Calculated properties

We ran hybrid DFT (HSE06) on ordered Hg₀.₄Zn₀.₆Se₀.₄S₀.₂Te₀.₄ (P1, #1) (P1-ordered, unlike-pair fraction 54%) (remark: doubtful: it includes the strain energy of another functional's geometry) and found that its total energy minus that of the Cm configuration in which 46% of pairs are unlike is 1.171 meV atom⁻¹.